Simulation summary

Compound  Symmetry  Method  Result
Sc2RuPd  P4/mmm  r²SCAN  volumetric mass density 7.27 g cm⁻³; decomposition energy (negative if stable) -34 meV per atom; cohesive energy of the solid 5.45 eV per atom; N(EF) 0.26 per eV per atom
ZrPbO4  P2/c  r2SCAN+rVV10  volumetric mass density 7.70 g cm⁻³; decomposition energy (negative if stable) 39 meV per atom; cohesive energy of the solid 5.76 eV per atom
NbV15Si8O56  R3  r²SCAN  volumetric mass density 3.02 g cm⁻³; decomposition energy (negative if stable) 71 meV per atom; cohesive energy of the solid 6.00 eV per atom
Li3MgAg6  P21/m  r²SCAN  volumetric mass density 7.03 g cm⁻³; decomposition energy (negative if stable) 14 meV per atom; cohesive energy of the solid 2.51 eV per atom; N(EF) 0.28 per eV per atom
Ruddlesden-Popper Ba2ZrO4  I4/mmm  r2SCAN+rVV10  volumetric mass density 6.07 g cm⁻³; decomposition energy (negative if stable) -8 meV per atom; cohesive energy of the solid 6.55 eV per atom
PtCo2Te6  P-31m  r2SCAN+rVV10  volumetric mass density 8.53 g cm⁻³; decomposition energy (negative if stable) 11 meV per atom; cohesive energy of the solid 3.72 eV per atom; N(EF) 0.41 per eV per atom
GaNi3Mn  C2/m  r²SCAN  volumetric mass density 8.59 g cm⁻³; decomposition energy (negative if stable) 24 meV per atom; cohesive energy of the solid 4.31 eV per atom; N(EF) 0.54 per eV per atom
Rh5TiSc2B2  P4/mbm  r²SCAN  volumetric mass density 8.36 g cm⁻³; decomposition energy (negative if stable) -22 meV per atom; cohesive energy of the solid 6.17 eV per atom; N(EF) 0.21 per eV per atom